| crystal | space group | method | ρ(300 K) [μΩ·cm] |
|---|---|---|---|
| cubic Laves phase ScAl₂ | - | PBEsol | 18.9 |
| rhombohedral LuHfC₂ | #166 | r2SCAN | 8.8 |
| Pt3HgGa2 | P6/mmm | r2SCAN | 11.8 |
| KZn2Sb2 | I4/mmm | PBEsol | 39.7 |
| orthorhombic LaRh | #62 | PBEsol | 42.0 |
| BaIr2Si2 | I4/mmm | r2SCAN | 17.0 |
| cubic Ti₂FeOs | #225 | r2SCAN | 5.9 |
| cubic Pd₃InH | #221 | r2SCAN | 14.3 |
| tetragonal HfAg | #129 | PBEsol | 14.5 |
| LaMgCu | P-62m | PBEsol | 83.4 |
| CaYPd4Au2 | I4/mmm | r2SCAN | 5.0 |
| tetragonal LaAu₂Al₂ | #129 | PBEsol | 29.1 |
| tetragonal ThPd₂Si₂ | #139 | r2SCAN | 18.0 |
| tetragonal LaIrSb₂ | #129 | r2SCAN | 35.4 |
| rhombohedral CuSe₂ | #166 | PBEsol | 24.3 |
| hexagonal CaCu₂Zn₃ | #191 | PBEsol | 8.9 |